HSE06 ΔSCF on r²SCAN+rVV10 geometries predicts that an N atom (bonded to 2 H and N; donating an H bond to O) of intact adsorbed N2H4 on hydroxylated monoclinic ZrO₂(1̄11) surface (4.5 bridging OH/nm²) (adsorption density 0.75 nm⁻²) (remark: its lab check passed, but had no case like this) has a N 1s binding energy (referenced to the vacuum level of the adsorbate-free surface, calibrated to one measured line) of 405.03 eV.
HSE06 ΔSCF on r²SCAN+rVV10 geometries gives a surface N atom (bonded to 3 Si, and to Ti of the adsorbate; 0.1 Å below the adsorbate-free surface's top heavy atom) beside intact adsorbed Ti(NMe2)4 on bare β-Si₃N₄ (0001) surface (adsorption density 0.67 nm⁻²) (remark: its lab check passed, but had no case like this; the surface is metastable, as it has a lower form; at best metastable, as a reacted form is lower) a N 1s binding energy (referenced to the vacuum level of the adsorbate-free surface, calibrated to one measured line) of 403.36 eV and a N 1s relative binding energy (substrate line set to zero) of 0.70 eV.
HSE06 ΔSCF on r²SCAN+rVV10 geometries gives an N atom (in C6H18N3Zr; bonded to 2 C and Zr) of the adsorbed product of the step Zr(NMe2)4 → Zr(NMe2)3* + NMe2* on bare monoclinic-phase HfO₂ (1̄11) substrate (adsorption density 0.76 nm⁻²) (remark: its lab check passed, but had no case like this; the product may have lower forms) a N 1s binding energy (referenced to the vacuum level of the adsorbate-free surface, calibrated to one measured line) of 403.07 eV.
PBEsol ΔSCF on r²SCAN+rVV10 geometries predicts that an N atom (bonded to 2 C and Hf; one of 3 alike) of intact adsorbed Hf(NEt2)4 on amorphous SiO₂ surface at a coverage of 4.1 F atoms per nm² (adsorption density 0.69 nm⁻²) (remark: its lab check passed, but had no case like this; one small patch, and a learned potential made the glass; the surface is metastable, as it has a lower form) has a N 1s binding energy (referenced to the vacuum level of the adsorbate-free surface, calibrated to one measured line) of 403.35 eV.